Simulation summary

crystal; symmetry; functional; result
C16H20O; P-1; r²SCAN+rVV10 shifted to the HSE06 gap; "real part of the refractive index at 589 nm with the electric field 13° off the b axis 1.61; 589 nm refractive index along an indicatrix axis inclined at 38° to a 1.77; 589 nm refractive index for polarization 21° off the c-axis 1.85"
PtSnTe (platinum tin telluride); Pca2_1; r²SCAN shifted to the HSE06 gap + spin-orbit coupling; "refractive index along the a axis at 589 nm 5.38; nb(589 nm) 5.56; refractive index along the c axis at 589 nm 5.29"
Na3Ca2USe6 (sodium calcium uranium selenide); C2/m; r²SCAN+rVV10 shifted to the HSE06 gap; "refractive index n for 589 nm light polarised almost normal to the a–b plane 2.43; real part of the refractive index at 589 nm with the electric field 7° off the b axis 2.54; 589 nm refractive index along an indicatrix axis inclined at 7° to a 2.55"
HoI2Cl; C2/m; r²SCAN+rVV10 shifted to the HSE06 gap; "589 nm refractive index for polarization 46° off the c-axis 1.98; nb(589 nm) 2.00; 589 nm refractive index along an indicatrix axis inclined at 27° to a 2.09"